DFT results

When indium iridium oxide (In$_{6}$IrO$_{12}$) (#148) is calculated with r²SCAN, the energy of formation is -1.59 eV per atom.
We ran r²SCAN on Cr2Mn2Ir3Pt (Pmm2) and found that its energy of formation is -0.38 eV per atom.
We ran r²SCAN on the Ba-Ag-Au compound Ba$_{2}$AgAu$_{6}$ (#6) and found that its energy of formation is -0.56 eV per atom.
When GaGe$_{2}$Sb (#160) is calculated with r²SCAN, the energy of formation is -0.06 eV per atom.
When chromium molybdenum nitride (CrMoN$_{2}$) (#31) is calculated with r²SCAN, the energy of formation is -0.66 eV per atom.
We ran HSEsol on ordered Ba$_{0.5}$Sr$_{0.5}$Hf$_{0.5}$Ti$_{0.5}$O$_{3}$ (#216) and found that its energy of formation is -3.45 eV per atom.
When CsRb2Na2SiP3 (Cmce) is calculated with LAK, the energy of formation is -0.53 eV per atom.
When tin silicide (Sn$_{2}$Si) (#147) is calculated with r²SCAN, the energy of formation is 0.06 eV per atom.
When bismuth iron oxide (Bi$_{3}$FeO$_{6}$) (#36) is calculated with r2SCAN+U, the energy of formation is -1.39 eV per atom.
We ran r2SCAN+rVV10 on nickel indium phosphide (Ni$_{3}$InP$_{5}$) (#31) and found that its energy of formation is -0.38 eV per atom.
When LuAl3O6 (Pca21) is calculated with r²SCAN, the energy of formation is -3.42 eV per atom.
When CsNaMn2P2 (P4/nmm) is calculated with r2SCAN+rVV10, the energy of formation is -0.69 eV per atom.
When titanium tantalum oxide (TiTaO$_{3}$) (#31) is calculated with r2SCAN+U, the energy of formation is -2.89 eV per atom.
When barium yttrium sulfide (Ba$_{2}$Y$_{2}$S$_{5}$) (#11) is calculated with r²SCAN, the energy of formation is -2.38 eV per atom.
When Th2BC (Cmcm) is calculated with r²SCAN, the energy of formation is -0.30 eV per atom.
When yttrium indium oxide (YIn$_{3}$O$_{6}$) (#13) is calculated with r²SCAN, the energy of formation is -2.33 eV per atom.